Simulation summary

At the PBEsol, harmonic level, SmRh₆InB₂ (samarium rhodium indium boride) (Fm3̄m) shows a lowest Γ-point optical phonon frequency (PBEsol, negative if imaginary) of 61 1/cm, a GGA-PBEsol frequency of the top Gamma-point phonon excluding the LO shift of 670 1/cm, a lowest phonon frequency at cell-doubling q-points (PBEsol, negative if imaginary) of 65 1/cm, a largest imaginary phonon frequency from PBEsol (shown as negative, 0 if none) of 0 1/cm, an ω_max (PBEsol phonons) of 670 1/cm and a PBEsol mean phonon frequency ⟨ω⟩ of 228 1/cm. According to PBEsol, harmonic, LiMgNi₂H₆ (lithium magnesium nickel hydride) (Fm3̄m) has a lowest Γ-point optical phonon frequency (PBEsol, negative if imaginary) of 182 1/cm, a GGA-PBEsol frequency of the top Gamma-point phonon excluding the LO shift of 1838 1/cm, a lowest phonon frequency at cell-doubling q-points (PBEsol, negative if imaginary) of 124 1/cm, a largest imaginary phonon frequency from PBEsol (shown as negative, 0 if none) of 0 1/cm, an ω_max (PBEsol phonons) of 1838 1/cm and a PBEsol mean phonon frequency ⟨ω⟩ of 657 1/cm. According to PBEsol, harmonic, Lu2TeO6 (P42/mnm) has a lowest Γ-point optical phonon frequency (PBEsol, negative if imaginary) of 59 1/cm, a GGA-PBEsol frequency of the top Gamma-point phonon excluding the LO shift of 735 1/cm, a lowest phonon frequency at cell-doubling q-points (PBEsol, negative if imaginary) of 23 1/cm, a largest imaginary phonon frequency from PBEsol (shown as negative, 0 if none) of 0 1/cm, an ω_max (PBEsol phonons) of 735 1/cm and a PBEsol mean phonon frequency ⟨ω⟩ of 346 1/cm. According to PBEsol, harmonic, Rb₂LiLuF₆ (rubidium lithium lutetium fluoride) (Fm3̄m) has a lowest Γ-point optical phonon frequency (PBEsol, negative if imaginary) of 74 1/cm, a GGA-PBEsol frequency of the top Gamma-point phonon excluding the LO shift of 491 1/cm, a lowest phonon frequency at cell-doubling q-points (PBEsol, negative if imaginary) of 42 1/cm, a largest imaginary phonon frequency from PBEsol (shown as negative, 0 if none) of 0 1/cm, an ω_max (PBEsol phonons) of 491 1/cm and a PBEsol mean phonon frequency ⟨ω⟩ of 198 1/cm. At the PBEsol, harmonic level, Bi1 Cl1 Cs2 F4 (P4/mmm) (at: M) shows a lowest Γ-point optical phonon frequency (PBEsol, negative if imaginary) of -66 1/cm, a GGA-PBEsol frequency of the top Gamma-point phonon excluding the LO shift of 366 1/cm, a lowest phonon frequency at cell-doubling q-points (PBEsol, negative if imaginary) of -66 1/cm, a largest imaginary phonon frequency from PBEsol (shown as negative, 0 if none) of -66 1/cm, an ω_max (PBEsol phonons) of 396 1/cm and a wavenumber of the lowest vibrational mode at the M point of the Brillouin zone (DFT-PBEsol, negative if imaginary) of -25 1/cm. According to PBEsol, harmonic, RbCdP (P-6m2) (element: Rb) has a lowest Γ-point optical phonon frequency (PBEsol, negative if imaginary) of 69 1/cm, a GGA-PBEsol frequency of the top Gamma-point phonon excluding the LO shift of 273 1/cm, a lowest phonon frequency at cell-doubling q-points (PBEsol, negative if imaginary) of 41 1/cm, a largest imaginary phonon frequency from PBEsol (shown as negative, 0 if none) of 0 1/cm, an ω_max (PBEsol phonons) of 324 1/cm and a PBEsol mean phonon frequency ⟨ω⟩ of 128 1/cm.